DFT results

PBEsol gives La3CeCu2O8 [Amm2] (at 6 GPa) (remark: doubtful: the average over energy may be far from the value at the Fermi level itself, and can even change the other way) a density of states within about 0.4 eV of the Fermi level of 0.747 states/eV per atom.
GLLB-SC predicts that CdZn5Se4Te2 [P31m] (+0.8% biaxial strain in the (0001) plane) has a mean electron effective mass of 0.11 electron masses.
SevenNet-l3i5 (machine-learned potential) predicts that Ni2AgAl5 intermetallic [#44] (remark: without LO-TO splitting) has a highest zone-center phonon frequency of 366 cm⁻¹.
HSE06 gives the lanthanum cobalt nitride La2CoN3 [#71] a net magnetic moment of 0.33 μB per atom.
r2SCAN predicts that YSc2BN4 [#47] has a computed band gap of 0.30 eV.
HSE06 gives Hg3HfSe2Br6 [P21/c] (+1.12% shear strain between [100] and [010]) a computed band gap of 3.08 eV.
PBEsol+D3(BJ) predicts that Al2PAs [#31] (-2.4% strain applied along the [010] axis) has a computed smallest direct gap of 1.378 eV.
r2SCAN gives Ag2SiTe3 [Imm2] a shear modulus (Hill average) of 14.21 GPa, a Young's modulus (Hill average) of 38.59 GPa, a Poisson's ratio (Hill average) of 0.358, a longitudinal speed of sound in a polycrystal of 3.359 km/s, a transverse speed of sound in a polycrystal of 1.581 km/s and an elastic Debye temperature of 169.6 K.